Task: estimate the r2SCAN result for IrRhSi2 (P21/m, monoclinic).
Answer: shortest distance from Ir to its first shell of neighbours 2.416 Å and longest distance from Ir to its first shell of neighbours 3.157 Å